r²SCAN molecular dynamics run on TiN(100) surface without adsorbates, one impact of a neutral 25 eV Cl atom, incidence angle 0° from the normal, aimed 0.1 Å from the highest Ti, line passing an Ti (depth 0.2 Å) at 0.10 Å and an N (depth 2.2 Å) at 0.10 Å, 0 K, depths below the host's topmost atom, negative if above (remark: one trajectory, not a mean) finished: nearest-neighbor distance d_NN of the projectile at 0.7 fs = 3.54 Å, nearest-neighbor distance d_NN of the projectile at 5.8 fs = 2.90 Å, nearest-neighbor distance d_NN of the projectile at 10.9 fs = 2.25 Å, nearest-neighbor distance d_NN of the projectile at 16.2 fs = 1.61 Å, nearest-neighbor distance d_NN of the projectile at 20.3 fs = 1.40 Å, nearest-neighbor distance d_NN of the projectile at 31.9 fs = 2.54 Å
r²SCAN molecular dynamics run on amorphous SiO₂ with Si-CH₃ at a density of 4.1 nm⁻², one impact of a neutral 25 eV Kr atom, normal incidence, aimed 0.1 Å from the highest Si atom, on a line passing 1.28 Å from H 1.7 Å above the top and 1.40 Å from C 0.8 Å above the top, slab at 0 K, depth measured below the host's highest atom, negative above it (remark: one trajectory, not a mean; a learned potential made the glass) finished: nearest-neighbor distance d_NN of the projectile at 50.8 fs = 1.80 Å, nearest-neighbor distance d_NN of the projectile at 82.3 fs = 2.44 Å, nearest-neighbor distance d_NN of the projectile at 163.6 fs = 2.61 Å, nearest-neighbor distance d_NN of the projectile at 199.9 fs = 2.75 Å, nearest-neighbor distance d_NN of the projectile at 234.9 fs = 3.03 Å, nearest-neighbor distance d_NN of the projectile at 302.2 fs = 3.32 Å
r²SCAN molecular dynamics run on initially bare W(110) after adding 14.2 F per nm², one impact of a neutral 15 eV Ar atom, incident along the normal, on a line that passes 1.68 Å from F 1.6 Å above the top and 1.37 Å from F 1.3 Å above the top, slab temperature 0 K, depth below the host's uppermost atom (above it counts as negative) (remark: one trajectory, not a mean) finished: nearest-neighbor distance d_NN of the projectile at 1.3 fs = 3.26 Å, nearest-neighbor distance d_NN of the projectile at 8.9 fs = 2.72 Å, nearest-neighbor distance d_NN of the projectile at 16.6 fs = 2.27 Å, nearest-neighbor distance d_NN of the projectile at 26.2 fs = 1.90 Å, nearest-neighbor distance d_NN of the projectile at 40.2 fs = 2.26 Å, nearest-neighbor distance d_NN of the projectile at 57.2 fs = 1.97 Å
r²SCAN molecular dynamics run on p(2×2)-reconstructed clean Si(100) with buckled dimers, one impact of a neutral 25 eV Cl atom, perpendicular impact on a slab at 0 K, lateral offsets of 1.79 Å from an uppermost Si and 0.84 Å from Si lying 1.4 Å below the top, depth positive below the highest host atom (remark: one trajectory, not a mean) finished: nearest-neighbor distance d_NN of the projectile at 32.5 fs = 1.60 Å, nearest-neighbor distance d_NN of the projectile at 33.5 fs = 1.60 Å, nearest-neighbor distance d_NN of the projectile at 62.6 fs = 2.08 Å, nearest-neighbor distance d_NN of the projectile at 143.9 fs = 2.51 Å, nearest-neighbor distance d_NN of the projectile at 282.7 fs = 2.28 Å, nearest-neighbor distance d_NN of the projectile at 378.7 fs = 2.26 Å
r²SCAN molecular dynamics run on GaN(0001) with θ(Cl) = 3/4 ML, 1 ML being one per top Ga, one impact of a neutral 35 eV Ar atom, normally incident, offset 0.1 Å from the centre of the widest interatomic gap at the top, straight-line path 0.89 Å from the Ga 0.1 Å below the top and 0.96 Å from the N 0.7 Å below the top, T_s = 0 K, depth positive into the host from its highest atom, negative above (remark: one trajectory, not a mean) finished: nearest-neighbor distance d_NN of the projectile at 1 fs = 3.68 Å, nearest-neighbor distance d_NN of the projectile at 6 fs = 3.18 Å, nearest-neighbor distance d_NN of the projectile at 11 fs = 2.74 Å, nearest-neighbor distance d_NN of the projectile at 16.1 fs = 2.41 Å, nearest-neighbor distance d_NN of the projectile at 21.5 fs = 2.26 Å, nearest-neighbor distance d_NN of the projectile at 27 fs = 1.92 Å